Simulation summary

According to B1WC, a gallium-for-tungsten substitution in O4WZn (space group No. 13) (25% Ga) has a calculated max. energy gap near EF of 2.128 eV, a calculated E_gap (HOMO-LUMO) of 0.000 eV, a net spin magnetization integrated over the cell of 3 Bohr magnetons and a highest spin moment of any atom of 0.738 Bohr magnetons.